Q: What does MACE-MPA-0 (machine-learned potential) give for Ca2HfSnO6 [C2/m]?
A: The Voigt–Reuss–Hill shear modulus is 82.74 GPa, the VRH Young's modulus is 210.3 GPa, the νH is 0.271, the vL (polycrystal) is 6.604 km s⁻¹, the transverse elastic wave velocity in the polycrystal is 3.704 km s⁻¹ and the Debye temperature (elastic) is 521.5 K.

Task: estimate the MACE-MPA-0 (machine-learned potential) result for tetragonal CaIrNiP₂ [I4̄m2].
Answer: Voigt–Reuss–Hill shear modulus 43.97 GPa, VRH Young's modulus 113.4 GPa, elastic stiffness coefficient c11 209.6 GPa, elastic stiffness coefficient c12 51.94 GPa, elastic stiffness coefficient c13 64.40 GPa and elastic stiffness coefficient c33 89.79 GPa

Q: What does EAM (force field) give for orthorhombic W₂Cu [Fmmm] (remark: doubtful: it relaxed to a cell whose proportions differ from the given one's by over 8%)?
A: The Voigt–Reuss–Hill shear modulus is 97.03 GPa, the VRH Young's modulus is 248.7 GPa, the νH is 0.281, the vL (polycrystal) is 4.517 km s⁻¹, the transverse elastic wave velocity in the polycrystal is 2.492 km s⁻¹ and the Debye temperature (elastic) is 333.2 K.

Task: estimate the SevenNet-l3i5 (machine-learned potential) result for Zr3PbO8 [C222].
Answer: Voigt–Reuss–Hill shear modulus 31.22 GPa, VRH Young's modulus 87.72 GPa, maximum zone-centre vibrational frequency of the computational cell 740.6 cm⁻¹, ΔE_mix vs. I41/amd PbO₂ and I41/amd ZrO₂ 16.43 meV atom⁻¹, νH 0.405 and vL (polycrystal) 5.942 km s⁻¹